Crystal  Symmetry  Theory  Bulk modulus K [GPa]
triclinic BC₁₆Ga₁₅TiV₄₇  No. 1  r2SCAN  197
triclinic As₂MgO₅  No. 2  r2SCAN  47
orthorhombic CsLaTe₂  No. 59  r2SCAN+rVV10  27
tsumoite (BiTe)  -  r2SCAN+rVV10  32
rhombohedral HfMgN₂  No. 166  r2SCAN  197
tetragonal CoGa₅Nb  No. 123  r2SCAN  134
orthorhombic Fe₃GeSi₃  No. 51  r2SCAN  215
monoclinic BaCo₂Ni₇O₁₈  No. 12  r2SCAN+U+rVV10  66
tetragonal Ga₂Hf₅Ru₆  No. 139  r2SCAN  206
monoclinic AuI₃Ra₂  No. 11  r2SCAN+rVV10  25
orthorhombic Ca₅Ge₃Y  No. 44  PBEsol  42
orthorhombic SiTh  No. 63  r2SCAN+rVV10  98
tetragonal Os₃SiTi₂  No. 139  r2SCAN  285
Tl3HgCdTa3O14  C2/c  PBEsol  150
trigonal AsHf₃N₃  No. 162  r2SCAN  149
rhombohedral O₆RuSr₄  No. 167  r2SCAN  106